DFT results

With HSE06, we obtain for In2GaAlP4 (space group Cm) an average distance d_avg from P to the 4 nearest atoms of 2.462 Å.
With r2SCAN, we obtain for Al2Si2AsP (space group Cm) an average distance d_avg from P to the 4 nearest atoms of 2.366 Å and an average distance d_avg from As to the 4 nearest atoms of 2.431 Å.